{"formula": "Pd2Mn", "sg": "Pnma", "xc": "r2SCAN", "E_f [eV atom⁻¹]": -0.45}
{"formula": "BaZnGa", "sg": "P-6m2", "case": "(10-11) surface", "xc": "r2SCAN", "surface energy σ [J m-2]": 0.59}
{"formula": "Gd4Ga2O9", "sg": "P21/c", "xc": "r2SCAN", "calculated band gap E_g [eV]": 4.13}
{"formula": "LaCO", "sg": "C2/m", "xc": "r²SCAN+rVV10", "D_calc [g cm⁻³]": 5.40, "decomposition energy ΔE_d (compound minus competing phases) [meV per atom]": 49, "atomisation energy per atom [eV atom⁻¹]": 7.08}
{"formula": "YbSe2", "sg": "P4/nmm", "xc": "r2SCAN", "E_f [eV atom⁻¹]": -1.57}
{"formula": "GaCo3Fe2", "sg": "P-3m1", "xc": "r2SCAN", "magnetic moment per atom [μ_B/atom]": 1.67}
{"formula": "LiPN2", "sg": "I-42d", "case": "temperature: 300, mass of: Li, mass: 63.5", "xc": "Boltzmann equation in r²SCAN, with Li's mass set to 63.5", "average lattice thermal conductivity at 300 K (BTE, r2SCAN) with the atomic mass of one element changed [W/mK]": 15.81, "largest eigenvalue of κ_lat (r2SCAN, phonon BTE, T = 300 K, one element's mass altered) [W/mK]": 15.95, "minimum over directions of the lattice thermal conductivity κ_l at 300 K from r2SCAN Boltzmann transport with mass substitution on one element [W/mK]": 15.51, "ratio of κ_ph along the most conductive direction to that along the least conductive at 300 K with one element assigned a different mass (Boltzmann transport, r²SCAN meta-GGA)": 1.03, "isotopically pure average lattice thermal conductivity at 300 K (r2SCAN, BTE, one element's mass changed) [W/mK]": 16.54, "average phonon linewidth-to-frequency ratio at 300 K from the r2SCAN Boltzmann transport equation with the mass of one element modified [%]": 1.18}
{"formula": "Fe5YB2", "sg": "P4/mmm", "case": "double counting: fixed, bands: r2scan, kelvin: 600", "xc": "r²SCAN+DMFT at 600 K with a fixed double counting, paramagnetic, with an assumed rate for phonons", "DMFT resistivity at 600 K [μΩ cm]": 97, "S(600 K) from paramagnetic DMFT [μV K⁻¹]": -4}
{"formula": "Sc7P3", "sg": "P6_3mc", "xc": "r²SCAN+rVV10", "intermediate-to-maximum principal plasma frequency ratio": 0.59, "α_sol (flat surface) [%]": 50, "daylight transmittance at a film thickness of 10 nm [%]": 43, "localised surface plasmon Q factor (−ε_1/ε_2) for 633 nm light": 0.14, "reflectance at 633 nm [%]": 51, "reflectivity difference ΔR between polarisations at λ = 633 nm [points]": 1}
{"formula": "In2MgCu2S5", "sg": "C222_1", "case": "element: S", "xc": "BSE on r²SCAN", "Bethe-Salpeter exciton binding energy E_b of the first S 1s absorption peak [eV]": -0.4, "linear dichroism in S K-edge XAS [Mb]": 0.12}
{"formula": "Cd3Cs2Te4", "sg": "Ibam", "xc": "HSE06", "calculated band gap E_g [eV]": 2.49, "observed": "band gap = 2.45 eV (single crystal, direct, undoped)"}
{"formula": "ordered Hg0.5Cd0.5O", "sg": "C2/m", "xc": "HSE06", "calculated band gap E_g [eV]": 1.96}
{"formula": "IrCo7", "sg": "P-6m2", "xc": "r2SCAN", "largest site-resolved magnetic moment [Bohr magnetons]": 1.98, "net magnetization [T]": 1.71, "absolute value of the spin polarization at E_F [%]": 62, "min(E_non-FM) − E_FM [meV per magnetic atom]": 123}
{"formula": "CdBe2Se3", "sg": "Cmc21", "case": "temperature: 900, bands: hse06, carriers: electrons, doping: 19", "xc": "AMSET without the carriers' screening of phonons (r²SCAN's bands fitted to HSE06's, with spin-orbit coupling)", "μ_e (AMSET, 900 K) [cm²/Vs]": 27, "μ_e (AMSET, 900 K, second-best axis) [cm²/Vs]": 27, "fraction of electron scattering due to polar phonons in the pure crystal at 900 K [%]": 96, "polar optical phonon scattering rate of electrons in the pure crystal at 900 K [per ps]": 169.6, "electron mobility at n = 10¹⁹ cm⁻³ and 900 K (AMSET) [cm²/Vs]": 22, "electrical conductivity at an electron concentration of 10¹⁹ cm⁻³ and 900 K (AMSET) [S/cm]": 35}
{"formula": "Hg2TeS", "sg": "R3m", "xc": "r²SCAN+rVV10", "V/N [Å³ per atom]": 30.1}
{"formula": "Cd2Mg2TeSe3", "sg": "P-4m2", "xc": "r²SCAN+rVV10", "E_f [eV atom⁻¹]": -1.02}
{"formula": "Pd3CoSc4", "sg": "Im-3m", "case": "double counting: fixed, kelvin: 600", "xc": "r²SCAN+DMFT at 600 K with a fixed double counting, paramagnetic", "paramagnetic DMFT band gap [eV]": 0.0}
{"formula": "ScAsTe", "sg": "Pnma", "xc": "r²SCAN+rVV10", "rigidity modulus [GPa]": 50, "modulus of elasticity in tension [GPa]": 124}
{"formula": "TiNiSi-type RuScSi", "xc": "r2SCAN", "E_f [eV atom⁻¹]": -0.94}
{"formula": "Sn4BaO9", "sg": "P321", "xc": "HSE06", "magnetic moment per atom [μ_B/atom]": 0.00}
{"formula": "IrFeBr6", "sg": "C2", "xc": "r²SCAN+U+rVV10", "rigidity modulus [GPa]": 12, "modulus of elasticity in tension [GPa]": 31}
{"formula": "Zr3In", "sg": "Pm-3m", "case": "(111) surface", "xc": "r2SCAN", "surface energy σ [J m-2]": 1.66}
{"formula": "YNi4B", "sg": "P6/mmm", "case": "gap: HSE06", "xc": "r²SCAN, with independent particles", "absorber thickness for OD = 3 at λ = 193 nm [nm]": 62, "real part of the film's complex refractive index at 193 nm": 1.37, "193 nm k value of the film": 1.76}
{"formula": "Mn3Na2O7", "sg": "P-1", "xc": "r2SCAN", "largest site-resolved magnetic moment [Bohr magnetons]": 2.42, "net magnetization [T]": 0.00, "min(E_non-FM) − E_FM [meV per magnetic atom]": -14}